Crystal	Space group	Case	Functional	Remark	Vacancy–solute binding energy, positive for attraction [eV]
RuAl	Pm-3m	Pd migration by the vacancy mechanism, on Ru's site, paired with a vacancy of Ru	RPBE on r2SCAN geometries	not checked against measurements	0.13
cubic AlNi	Pm$\bar{3}$m, No. 221	Au diffusion via vacancies, on Al's site, paired with a vacancy of Al	PBEsol on r2SCAN geometries	not checked against measurements	0.31
trigonal NTa$_{2}$	P$\bar{3}$1m, No. 162	Cu diffusion via vacancies, on Ta's site, paired with a vacancy of Ta	PBEsol on r2SCAN geometries	not checked against measurements	0.13
TaN	P-6m2	W migration by the vacancy mechanism, on Ta's site, paired with a vacancy of Ta	PBEsol on r2SCAN geometries	not checked against measurements	0.21
CuAl2	I4/mcm	Ti migration by the vacancy mechanism, on Al's site, paired with a vacancy of Al	PBEsol on r2SCAN geometries	not checked against measurements	0.77
cubic HfN	Fm$\bar{3}$m, No. 225	Ti diffusion via vacancies, on Hf's site, paired with a vacancy of Hf	RPBE on r2SCAN geometries	not checked against measurements	0.03
orthorhombic Si$_{2}$Ti	Fddd, No. 70	Au diffusion via vacancies, on Si's site, paired with a vacancy of Si, axes a < b < c	optB86b-vdW on r2SCAN geometries	not checked against measurements	0.81
ZrN	Fm-3m	Ag migration by the vacancy mechanism, on N's site, paired with a vacancy of N	RPBE on r2SCAN geometries	not checked against measurements	0.03
trigonal CTa$_{2}$	P$\bar{3}$m1, No. 164	Si diffusion via vacancies, on Ta's site, paired with a vacancy of Ta	RPBE on r2SCAN geometries	not checked against measurements	1.01
orthorhombic MoN	Pnma, No. 62	Co diffusion via vacancies, on Mo's site, paired with a vacancy of Mo, axes b < c < a	PBEsol on r2SCAN geometries	not checked against measurements; the perfect host can distort, which makes this less sure	-0.07
Ti2N	P42/mnm	W migration by the vacancy mechanism, on Ti's site, paired with a vacancy of Ti	r2SCAN	not checked against measurements	0.29
hexagonal NV	P$\bar{6}$m2, No. 187	Co diffusion via vacancies, on V's site, paired with a vacancy of V	optB86b-vdW on r2SCAN geometries	not checked against measurements	0.18
tetragonal MoSi$_{2}$	I4/mmm, No. 139	Zn diffusion via vacancies, on Si's site, paired with a vacancy of Si	r2SCAN	not checked against measurements; may not be converged with the cell's size	-0.50
cubic CTa	Fm$\bar{3}$m, No. 225	Ge diffusion via vacancies, on C's site, paired with a vacancy of C	RPBE on r2SCAN geometries	not checked against measurements	0.05
tetragonal Al$_{3}$Ti	I4/mmm, No. 139	Ge diffusion via vacancies, on Al's site, paired with a vacancy of Al	RPBE on r2SCAN geometries	not checked against measurements	0.12
WSi2	I4/mmm	Ni migration by the vacancy mechanism, on W's site, paired with a vacancy of W	r2SCAN	not checked against measurements; may not be converged with the cell's size	0.29
TiAlN2	I41/amd	Si migration by the vacancy mechanism, an ordered alloy, on N's site, paired with a vacancy of N	RPBE on r2SCAN geometries	not checked against measurements	0.73
cubic CoSi$_{2}$	Fm$\bar{3}$m, No. 225	Al diffusion via vacancies, on Si's site, paired with a vacancy of Si	PBEsol on r2SCAN geometries	not checked against measurements; a structure wasn't relaxed in its final electronic state	0.13